First-principles data

BiSb3S6, sheet, +2% uniaxial strain in its plane, at right angles to a shortest lattice vector by PBE0@PBE (remark: doubtful) → electron affinity 3.27 eV
molybdenum diselenide (MoSe₂), 2D sheet by RPBE → electron affinity 3.86 eV